Computed values

## hexagonal Ni₆InSb (P6̄m2, no. 187), neutral Sb antisite on the Ni site (site 1 of 2), relative to the pure elements, supercell of 24 atoms
r2SCAN+rVV10 results
defect formation energy: 1.77 eV

## Rh6In3B2Sn2 (P-62m), neutral In-on-Sn antisite, 26-atom cell, from the pure elements
MS-B86bl results
remark: doubtful: it includes the strain energy of another functional's geometry
defect formation energy: 0.46 eV

## monoclinic Li₂ScMnS₄ (P2/m, no. 10), neutral Li antisite on the Mn site, relative to the pure elements, supercell of 32 atoms
r2SCAN+rVV10 results
remark: doubtful: it includes the strain energy of another functional's geometry
defect formation energy: 0.22 eV

## tetragonal Pt₂CuAl₂ (P4/mbm, no. 127), neutral Al vacancy, relative to the pure elements, supercell of 30 atoms
HSE06 results
remark: doubtful: it includes the strain energy of another functional's geometry
defect formation energy: 2.64 eV

## trigonal Y₃PdAl₅ (P31m, no. 157), neutral Y antisite on the Al site (9-fold site), relative to the pure elements, supercell of 27 atoms
r2SCAN results
defect formation energy: 3.22 eV

## tetragonal KNaMg₂Bi₂ (P4mm, no. 99), neutral K vacancy, relative to the pure elements, supercell of 24 atoms
PBEsol results
defect formation energy: 1.75 eV

## cubic AgCr₄AlS₈ (F4̄3m, no. 216), neutral Al antisite on the Cr site, relative to the pure elements, supercell of 28 atoms
PET-OMat-S (machine-learned potential) results
remark: not the ground state
defect formation energy: -0.74 eV

## cubic Pd₃Sn₂S₂ (I2₁3, no. 199), neutral Sn vacancy, relative to the pure elements, supercell of 28 atoms
PET-OMat-S (machine-learned potential) results
defect formation energy: 1.32 eV

## tetragonal RuCoNiAl (I4̄m2, no. 119), neutral Co vacancy, relative to the pure elements, supercell of 32 atoms
PET-OMat-S (machine-learned potential) results
defect formation energy: 1.22 eV

## Cd5Zn2Se3Te4 (R3m), neutral Cd vacancy (site 1 of 5), 42-atom cell, from the pure elements
LDA results
remark: doubtful: it includes the strain energy of another functional's geometry
defect formation energy: 3.32 eV

## trigonal ZrNbCN (P3m1, no. 156), neutral Nb vacancy, relative to the pure elements, supercell of 36 atoms
r2SCAN results
defect formation energy: 5.63 eV

## Mg2Cd2HgTe5 (C2), neutral Te-on-Cd antisite, 30-atom cell, from the pure elements
optB88-vdW results
remark: doubtful: it includes the strain energy of another functional's geometry
defect formation energy: 2.38 eV

## trigonal Sc₃PtZn₃Si₂ (P31m, no. 157), neutral Sc vacancy, relative to the pure elements, supercell of 27 atoms
r2SCAN+SOC results
defect formation energy: 3.84 eV

## orthorhombic Ca₂LaTaN₄ (Pmn2₁, no. 31), neutral N vacancy (site 2 of 3), relative to the pure elements, supercell of 32 atoms
HSE06 results
remark: doubtful: it includes the strain energy of another functional's geometry
defect formation energy: 3.64 eV

## monoclinic ordered Sn₀.₁₂₅Ge₀.₆₈₇₅Si₀.₁₈₇₅ (Pm, no. 6), neutral Ge vacancy (site 2 of 11), relative to the pure elements, supercell of 32 atoms
MACE-MPA-0 (machine-learned potential) results
remark: doubtful: a label or description may not fit the structure that was computed
defect formation energy: 1.12 eV

## tetragonal Y₄AgZn (P4/mmm, no. 123), neutral Y antisite on the Zn site, relative to the pure elements, supercell of 24 atoms
PBEsol results
defect formation energy: 1.63 eV

## La6YS8 (I4/mmm), neutral La vacancy, 30-atom cell, from the pure elements
PBEsol results
remark: doubtful
defect formation energy: 3.09 eV

## tetragonal Mn₂FeGa (P4/mmm, no. 123), neutral Ga vacancy, relative to the pure elements, supercell of 32 atoms
SevenNet-l3i5 (machine-learned potential) results
defect formation energy: 2.44 eV

## trigonal Au₃Cu₄InSn₈ (P3m1, no. 156), neutral Sn vacancy (site 4 of 8), relative to the pure elements, supercell of 48 atoms
BEEF-vdW results
remark: doubtful: it includes the strain energy of another functional's geometry
defect formation energy: 1.00 eV

## hexagonal HfTe (P6̄m2, no. 187), neutral Te interstitial, Te-rich limit, 36-atom supercell
PET-MAD-S 1.6 (machine-learned potential) results
defect formation energy: 4.63 eV

## monoclinic Zr₄GeP₂ (P2₁/m, no. 11), neutral Zr vacancy (next to 2 Ge and 2 P), relative to the pure elements, supercell of 28 atoms
HSE06 results
remark: doubtful: it includes the strain energy of another functional's geometry
defect formation energy: 3.51 eV

## SrAuZn2Ga (I4mm), neutral Zn vacancy, 25-atom cell, from the pure elements
SevenNet-l3i5 (machine-learned potential) results
defect formation energy: 0.73 eV

## TiRh6Al5 (Cmmm), neutral Al vacancy (site 3 of 3), 36-atom cell, from the pure elements
r2SCAN results
defect formation energy: 2.03 eV

## monoclinic ordered GaSe₀.₅S₀.₅ (Cm, no. 8), neutral Se vacancy (site 3 of 3), relative to the pure elements, supercell of 36 atoms
PET-OMat-S (machine-learned potential) results
remark: doubtful: it includes the strain energy of another functional's geometry
defect formation energy: 2.13 eV